DFT results

We ran r2SCAN+rVV10 on the ligand transfer F* + AlCl(CH3)2 → CH3* + AlFCl(CH3), which hands CH3 to a top Zr atom (originally bonded to 6 F; already with 1 CH3 in place of as many F) on β-ZrF4(100) slab (1.54 nm² surface cell) (remark: the product has a lower form) and found that its length of the new C-Zr bond in the product is 2.19 Å.